Computed values

Crystal & Symmetry & System & Functional & Result \\
\hline
GeSiTe$_3$ & P2$_1$/c, monoclinic & - & r2SCAN+rVV10 & incompressibility 11 GPa \\
Cu3NbTe2Se2 & Cmm2 & (010) surface & r2SCAN+rVV10 & E$_{surf}$ 0.75 J/m2 \\
Ca6RuO8 & Fm-3m & - & r²SCAN & net spin moment 0.00 μB/atom \\
CoSn$_2$ & I4/mcm, tetragonal & (101) surface plane & r²SCAN & work function 4.33 eV \\